First-principles data

## Mg2ZnCl6 in C2/m, +2% biaxial strain in the (100) plane, other dimensions held
PBE+D3(BJ) results
energy relative to the unstrained structure: 2.358 meV atom⁻¹
⟨σ∥⟩ (tension positive): 1.022 GPa

## W3GeSi5 in #8, (010) plane strained biaxially by -2%
DFT (PBEsol) results
energy relative to the unstrained structure: 21.10 meV atom⁻¹
⟨σ∥⟩ (tension positive): -12.93 GPa